{"compound": "Ni-doped polar orthorhombic ZrO2 (Pca2₁) with Ni on 6.25% of cation sites and charge-compensating vacancies on 3.12% of O sites", "system": "at zero stress, one Zr30Ni2O62 SQS realization, spatially uniform switching, roles of polar and spacer layers exchanged", "method": "r²SCAN+rVV10", "remark": "not checked against measurements", "energy barrier to polarisation reversal, ΔEb [meV per formula unit]": 27.9, "energy of the switched state relative to the initial state, with the dopant sites unchanged [meV per formula unit]": 20.4, "½ΔP on switching, c-axis component [μC/cm²]": 42.8}
{"compound": "capacitor stack at 0 V (film: wurtzite ZnO (0001), both electrodes: Ru (0001))", "system": "8 cation planes thick, hcp Ru strained to fit the film, abrupt single-domain model", "method": "PBEsol with a finer k-mesh on r²SCAN+rVV10 geometries", "remark": "the same calculation in HSE06 missed its lab check; carriers spilled into the film in r2SCAN+rVV10, so barriers and fields reflect a pinned band edge, not the interface", "Schottky barrier for electrons ΦBn (P away from the contact) [eV]": -0.79, "electron SBH at the interface on the head side of the polarization vector [eV]": 0.04, "hole Schottky barrier height with polarization pointing away from the interface [eV]": 1.49, "φBp at the interface where P points from the film into the electrode [eV]": 0.67}
{"compound": "orthorhombic Si2CN4 (silicon carbodiimide nitride)", "space_group": "Aea2", "system": "Zn_i", "method": "DD-RSH-CAM", "remark": "this charge state isn't settled", "Zn–N nearest-neighbour bond length for charge +2 [Å]": 2.07, "Zn–C nearest-neighbour bond length for charge 0 [Å]": 2.66, "Zn–C nearest-neighbour bond length for charge -2 [Å]": 1.95, "Zn–N nearest-neighbour bond length for charge -3 [Å]": 1.96, "Zn–C nearest-neighbour bond length for charge -4 [Å]": 1.97}
{"compound": "Pd monomer on Ni(111)", "method": "transition-state theory on r²SCAN+rVV10 with RPBE's prefactor", "remark": "this method missed its lab check on barriers; only a scale, as the barrier is under 3 kT", "hop frequency per pathway in the easiest direction at 100 °C [s⁻¹]": 8e+10, "hop frequency per pathway in the easiest direction at 250 °C [s⁻¹]": 1.9e+11, "hop frequency per pathway in the easiest direction at 400 °C [s⁻¹]": 3e+11}
{"compound": "one adsorbed Ir atom at an A-type step (square microfacet) of Ir(111) with an alternating Ir–Ti step edge", "method": "transition-state theory on PBEsol with r²SCAN+rVV10's prefactor", "remark": "the same calculation in r2SCAN+rVV10 missed its lab check on barriers; the added element's arrangement is assumed; the prefactor is assumed, and may be tenfold off", "per-path rate constant for interlayer exchange down the step at 25 °C [s⁻¹]": 3.5e+10, "per-path rate constant for interlayer exchange down the step at 100 °C [s⁻¹]": 8.2e+10}
{"compound": "gas-phase reaction InH2(iPr) → InH2 + iPr", "method": "PBE0-D3(BJ)", "In-L bond length in the reactant (L = leaving ligand, bound through C) [Å]": 2.181, "total WMBO to the leaving ligand": 0.84, "reciprocal of the compliance constant of the bond that breaks [N/m]": 174, "Q_Bader(L), L = leaving ligand, reactant geometry [e]": -0.36, "De to unrelaxed fragments [kJ mol⁻¹]": 263}
{"compound": "dried amorphous SiO2, with strained, exposed Si and 1.4 free OH per nm²", "system": "reaction [C6H5N]H* + MoO2Cl2 → [C6H5N]MoO2Cl* + HCl at a full inhibitor layer of aniline (bound by aniline → C6H6N* + H*; 1.4 per nm²), less one molecule per cell,, 1.45 nm² cell", "method": "HSE06-D3(BJ)//r²SCAN+rVV10", "remark": "not checked against measurements; one patch of a glass that a learned potential made; the slab has a lower form", "ΔE‡ relative to the separated reactants [eV]": 0.52, "reaction energy from the separated reactants to the adsorbed products [eV]": -0.14, "overall energy change of reaction from isolated reactants to isolated products [eV]": 0.32}
{"compound": "Rh(hfac)(CO)2 adsorbed on Rh(211)", "system": "hfac: hexafluoroacetylacetonate", "method": "r²SCAN+rVV10//rev-vdW-DF2", "remark": "the same calculation in rev-vdW-DF2 missed its lab check; the slab's lower magnetic state isn't used", "Ead (negative = bound) [eV]": -4.66, "formation energy relative to Rh(s), CH4(g), H2O(g), HF(g) and H2(g) [eV]": 10.75}
{"compound": "gaseous B(CH2SiMe3)Cl2", "system": "name: dichloro(trimethylsilylmethyl)borane", "method": "B2GP-PLYP-D3(BJ)//ωB97X-D3(BJ)", "vertical ionization energy [eV]": 10.40, "adiabatic ionization energy [eV]": 9.48}
{"compound": "the gas-phase reaction PtCl2 → PtCl + Cl", "method": "CCSD(T)//PBE0-D3(BJ)", "remark": "not checked against measurements; spin-orbit coupling is treated only roughly; the program warned about an electronic state", "bond dissociation enthalpy at 298 K [kJ mol⁻¹]": 342.4}
{"compound": "amorphous oxide with a metal composition of In:Ga:Zn = 5:1:3", "system": "O atom (bonded to 2 In and 2 Zn; 3.07 Å from the defect) at an O vacancy (charge 0; the missing O was bonded to 3 In; nearest metals In at 2.0 Å, Zn at 2.2 Å, In at 2.4 Å, In at 2.5 Å and In at 2.9 Å)", "method": "r2SCAN", "remark": "such values missed their lab check; a learned potential made the glass; the structure isn't a minimum in HSE06; it may ionize in a larger cell", "nuclear quadrupole coupling constant C_Q of ¹⁷O [MHz]": 2.65, "quadrupolar asymmetry": 0.42}
{"compound": "rutile-type TiO2 with 1 Ge substituted for Ti per 8 formula units", "system": "fully strained (101) epi film on RuO2, SG P-1, ideal rutile a, b, c axes", "method": "PBEsol", "remark": "the same calculation in PBEsol on the r2SCAN+rVV10 structure missed its lab check", "optical dielectric constant along the a axis": 6.96, "high-frequency relative permittivity ε∞ in the b direction": 6.76, "cc component of the high-frequency dielectric tensor ε∞": 8.13}
{"compound": "bare rutile SnO2(110)", "system": "reaction MoO2Cl2 → MoO2Cl* + Cl* (dissociative adsorption), slab model with a 1.29 nm² lateral cell", "method": "ωB97M-V//r²SCAN+rVV10", "remark": "not checked against measurements; sensitive to the slab's thickness", "adsorption energy before reaction (negative if bound) [eV]": -2.02, "reaction energy relative to the separated reactants [eV]": -2.63, "best-site reaction energy, separated reactants to product (best of the sites found) [eV]": -3.53}
{"compound": "RuAl(110)-supported Mo_5 cluster (bare support)", "system": "most stable isomer not lying flat on the surface", "method": "PBEsol", "minimum Mo–Mo distance within the cluster [Å]": 2.43, "d_min to surface Ru [Å]": 2.48, "cluster charge by Bader (QTAIM) partitioning [e]": 0.16, "μ_spin(cluster), Hirshfeld [μB]": 0.0, "energy to detach the cluster from the support with its shape held frozen (positive if bound) [eV]": 16.14}
{"compound": "NH2 elimination from gaseous TiCl3(NH2)⁺ yielding TiCl3⁺", "method": "ωB97M-V//ωB97X-D3(BJ)", "remark": "not checked against measurements", "ΔE of dissociation at 0 K [eV]": 2.50}
{"compound": "reaction Ir(C2H4)2(Cp)* + H* → Ir(C2H4)2* + CpH* on Al/Ir-terminated IrAl(110)", "method": "harmonic transition-state theory on optB88-vdW//rev-vdW-DF2", "remark": "the same calculation in rev-vdW-DF2 missed its lab check on barriers; DFT didn't follow the whole path", "log10 of the site-normalized forward rate constant in s⁻¹ at unit coverages, 200 °C": -0.8, "log10 of the site-normalized forward rate constant in s⁻¹ at unit coverages, 300 °C": 1.1, "log10 of the site-normalized forward rate constant in s⁻¹ at unit coverages, 400 °C": 2.4, "common logarithm of the rate constant of the back reaction in s⁻¹ per site, at 300 °C and unit coverages": -14.1}
{"compound": "a-Al2O3 with a surface OH coverage of 7.2 per nm²", "system": "reaction C3H9OSi* + H2O → C3H10OSi + OH* at a full inhibitor layer of (dimethylamino)trimethylsilane (bound by SiMe3(NMe2) + H* → SiC3H9* + C2H7N; 2.7 per nm²), 1.11 nm² supercell, gas pressure 10 Pa", "method": "transition-state theory on r²SCAN+rVV10", "remark": "this method missed its lab check on layers' densities and losses; a higher saddle may lie on the way; one patch of a glass that a learned potential made; other bonds change too; the slab has a lower form", "common logarithm of the net per-site reaction rate in s⁻¹ at 150 °C, competition from other reactions ignored": -4.2, "common logarithm of the net per-site reaction rate in s⁻¹ at 250 °C, competition from other reactions ignored": -3.3, "common logarithm of the net per-site reaction rate in s⁻¹ at 350 °C, competition from other reactions ignored": -2.7, "common logarithm of the net per-site reaction rate in s⁻¹ at 450 °C, competition from other reactions ignored": -2.2}
{"compound": "cubic BN (boron nitride)", "space_group": "F-43m", "system": "Y replacing B at the coherent twin interface with (111) twin plane, rotation twin, q = 0", "method": "PBEsol on r²SCAN geometries", "remark": "not checked against measurements", "E_seg at the site nearest the fault plane, negative for binding [eV]": -0.136, "ΔE_seg (most favorable site near the fault, negative = segregation favored) [eV]": -0.740}
{"compound": "SO2 adsorption on Si(100)-2×1 with a single Cl on each atom of every dimer", "system": "coverage 0.85 per nm², reacted: 1 of its O on 1 Si, its S on 1 Si, inserted into a surface bond, and in the surface 1 Si-Si bond opened", "method": "HSE06-D3//r²SCAN+rVV10", "remark": "not checked against measurements; other products may be lower", "reactive chemisorption energy, gas-phase reference (negative = exothermic) [eV]": -0.33}
{"compound": "AlHI* dissociation to AlH* + I* at the (111) surface of copper", "method": "rev-vdW-DF2", "remark": "this method missed its lab check; an adsorbate has partly split", "activation barrier relative to the adsorbed reactant [eV]": 0.04}
{"compound": "a-InGaZnO4", "system": "Zn atom (bonded to 4 O; 2.51 Å from the defect) at interstitial H (charge +1; as a hydroxyl; nearest metals Ga at 2.5 Å, Zn at 2.5 Å, Zn at 2.5 Å, Zn at 2.6 Å and Ga at 3.0 Å)", "method": "r2SCAN", "remark": "such values missed their lab check; a learned potential made the glass", "C_Q (e²qQ/h) of ⁶⁷Zn [MHz]": 22.6, "quadrupolar asymmetry": 0.28}
{"compound": "TeF2⁻ formation by electron attachment to gas-phase TeOF2 with loss of a neutral oxygen atom", "method": "B2GP-PLYP-D3(BJ)//ωB97X-D3(BJ)", "remark": "not checked against measurements", "thermodynamic threshold energy at 0 K [eV]": 2.06}
{"compound": "Ni(PF3)4 adsorbed on Ni/Si-terminated NiSi(111) precovered with 2.6 Si per nm²", "system": "1.54 nm² cell", "method": "rev-vdW-DF2", "remark": "this method missed its lab check on clean surfaces", "Ead (negative = bound) [eV]": -0.54, "shift in adsorption energy vs. the clean surface (positive if weaker) [eV]": 0.00}
{"compound": "non-crystalline HfO2 layer over a non-crystalline Al2O3 underlayer", "system": "O atom (bonded to 3 Hf at 2.04 to 2.21 Å; 5.0 Å from the defect's centre; 4.3 Å into the amorphous HfO2 from the interface) at an O vacancy (charge +1; spin moment 1 μB; 1.7 Å into the amorphous HfO2 from the interface) in a stack", "method": "PBEsol ΔSCF on HSE06 geometries", "remark": "atoms' shifts narrowly missed their lab check; one small model of the interface; includes a wider rearrangement of the stack; the carrier is trapped on other atoms nearby", "ΔEB^initial(O 1s) vs. the same atom without the defect [eV]": 0.95, "core-hole screening contribution to the O 1s shift with respect to the same atom in the absence of the defect [eV]": 0.05}
{"compound": "gas-phase dissociation GeMe(SiH3) → GeMe + SiH3", "method": "ωB97M-V//ωB97X-D3(BJ)", "remark": "not checked against measurements", "bond dissociation energy (BDE) at 0 K [eV]": 2.40}
{"compound": "freestanding (110)-oriented tetragonal Hf0.5Zr0.5O2 (P42/nmc) thin film with a thickness of 6 cation layers", "system": "2 HF adsorbed on each side of the slab per 26 Å² cell, Hf and Zr on alternating planes, indexed to a 3.6 × 3.6 × 5.2 Å bulk cell", "method": "one-shot HSE06 on r²SCAN+rVV10 orbitals and geometries", "remark": "not checked against measurements", "energy of the parent bulk crystal relative to the bulk monoclinic (P21/c) phase [meV per cation]": 125.9}
{"compound": "the gas-phase dissociative ionization e⁻ + WF5(NHtBu) → WF4(NHtBu)⁺ + F + 2 e⁻", "method": "r²SCAN-D4//ωB97X-D3(BJ)", "remark": "not checked against measurements", "thermodynamic threshold energy at 0 K [eV]": 12.21}
{"compound": "Al(N(CH3)2) adsorbed on Mo(321)", "method": "RPBE//rev-vdW-DF2", "remark": "the same calculation in rev-vdW-DF2 missed its lab check", "formation energy w.r.t. Al(s) + CH4(g) + NH3(g) + H2(g) [eV]": 0.44}
{"compound": "gaseous 3-hexyne", "system": "C atom (bonded to 2 H and 2 C; one of 2 alike), isolated molecule", "method": "r²SCAN ΔSCF on r²SCAN+rVV10 geometries", "C 1s photoelectron peak position on a vacuum-referenced binding-energy scale calibrated with one experimental line [eV]": 291.28, "C 1s CLS relative to C coordinated to 4 H in an isolated CH4 molecule [eV]": 0.44, "C 1s XPS shift due to initial-state effects, relative to C with 4 bonded H neighbors in CH4 vapor [eV]": 1.13, "final-state relaxation contribution to the C 1s chemical shift from carbon bonded to 4 hydrogen atoms in the free CH4 molecule [eV]": -0.69}
{"compound": "gaseous GeF4(OMe2)", "system": "name: (dimethyl ether)tetrafluorogermanium", "method": "binary-encounter-Bethe (BEB) theory on Hartree-Fock orbitals with an ωB97M-V threshold", "remark": "not checked against measurements", "total EI cross section (12 eV) [Å²]": 0.0175, "total EI cross section (15 eV) [Å²]": 0.221, "total EI cross section (20 eV) [Å²]": 1.58, "total EI cross section (30 eV) [Å²]": 5.60, "total EI cross section (50 eV) [Å²]": 9.98, "total EI cross section (70 eV) [Å²]": 11.7}
{"compound": "β-Ga2O3", "space_group": "C2/m", "system": "Fe on Ga's site, octahedral Ga site, neutral, 5 unpaired electrons", "method": "PBEsol", "smallest eigenvalue of the on-site force-constant matrix of Fe [eV/Å²]": 11.5, "middle eigenvalue of the on-site force-constant matrix of Fe [eV/Å²]": 15.7, "on-site force constant of Fe along the stiffest direction [eV/Å²]": 17.5}
{"compound": "(111) facet of SrF2", "system": "ligand transfer F* + Si(CH3)4 → CH3* + SiF(CH3)3, which hands CH3 to a top Sr atom (originally bonded to 7 F), periodic surface cell, 1.29 nm² in area", "method": "HSE06-D3(BJ)//r²SCAN+rVV10", "remark": "r2SCAN+rVV10 missed its lab check on barriers", "forward activation barrier starting from the adsorbed reactant [eV]": 2.49, "saddle-point energy relative to the separated reactants [eV]": 1.99, "backward barrier from the adsorbed product state [eV]": 1.14, "effective activation energy Ea,eff (largest uphill climb from any state to a later one, desorption included) [eV]": 2.49}